CCSD(T)//ωB97X-D3(BJ) gives the gas-phase ion-pair formation e⁻ + RhCp(CO) → RhCp⁻ + CO⁺ + e⁻ (remark: not checked against measurements; some of this molecule's thresholds have a large triples correction; a ground state's spin is unsure) a thermochemical threshold at 0 K of 15.29 eV.

ωB97M-V//ωB97X-D3(BJ) predicts that the gas-phase dissociation SiF2(OEt) → SiF(OEt) + F (remark: not checked against measurements) has a BDE(0 K) of 4.29 eV.

DFT (PBEsol) gives HfAl [Cmcm] (remark: not checked against measurements) a Schottky defect formation energy per formula unit, non-interacting defects of 5.17 eV, an E_f of an antisite pair at infinite separation of 2.35 eV, a Hf Frenkel defect formation energy per pair, non-interacting limit of 6.88 eV and an Al Frenkel defect formation energy per pair, non-interacting limit of 5.32 eV.

scalar-relativistic MP2 gives a neutral Sc atom interacting with a neutral Br atom in vacuum (lowest electronic state found, relative to the separate atoms) (remark: not checked against measurements) a potential energy of interaction with the atoms 1.3 Å apart of 36.57 eV, a potential energy of interaction with the atoms 1.4 Å apart of 23.34 eV, a potential energy of interaction with the atoms 1.5 Å apart of 14.23 eV, a potential energy of interaction with the atoms 1.6 Å apart of 7.917 eV, a potential energy of interaction with the atoms 1.8 Å apart of 0.583 eV and a potential energy of interaction with the atoms 2 Å apart of -2.681 eV.